Calculated properties

When the Cl_O–Sc_Zr complex in monoclinic ZrO₂ (P2₁/c, monoclinic) (charge -1, spin 1/2, on the O site with 3 Zr at a mean 2.09 Å, about C1 symmetry, nucleus: Zr with 7 O at 2.07 to 2.28 Å, 3.14 Å from the atom with the most spin) is calculated with r2SCAN on HSE06 geometries (remark: hardly checked against measurements for such a metal; much of the isotropic part may be the PAW potential's error; the isotropic part is numerically unsure by about 3 MHz; the orbital term is left out, and may be large; the isotropic part lacks core polarization; in a test radical the isotropic part was over 25% off the all-electron value), the isotropic ⁹¹Zr hyperfine coupling a is 28.6 MHz. We ran HSE06 on the Ta_Hf–Hᵢ complex in ordered Hf₀.₅Zr₀.₅O₂ (Pc, monoclinic) (polar orthorhombic phase, Hf and Zr in alternate (001) planes, charge -1, spin 1/2, about C1 symmetry, nucleus: Zr with 7 O at 2.03 to 2.27 Å, 3.42 Å from the atom with the most spin) (remark: hardly checked against measurements for such a metal; the isotropic part is numerically unsure by about 3 MHz; the isotropic part lacks core polarization) and found that its isotropic ⁹¹Zr hyperfine coupling a is -9.74 MHz.